r²SCAN+rVV10 run on monoclinic RbLiSnSe2 (rubidium lithium tin selenide) (space group C2/m) finished: nearest-neighbour Li–Se distance = 2.52 angstrom, nearest-neighbour Sn–Se distance = 2.70 angstrom, nearest-neighbour Rb–Se distance = 3.52 angstrom